formula, symmetry, system, method, transition level ε(1+/0) measured from the VBM [eV], transition level ε(1+/0) measured down from the CBM [eV]
Si2Se, Cmcm, substitutional Br impurity at the Se site, r2SCAN+rVV10 with HSE06 band edges, 0.32, 0.18